First-principles data

When the band of the symmetric Si-O stretch of OH bonded to Si (2 modes per cell) at the reacting site before the step O-H* + HfCl4 → O-HfCl3* + HCl on α-quartz SiO2(0001) with a geminal silanol density of 9.7 nm⁻² (slab model with a cell area of 1.4 nm²) is calculated with rev-vdW-DF2, the mean internuclear distance r of the bonds taking part in the stretch is 1.646 Å.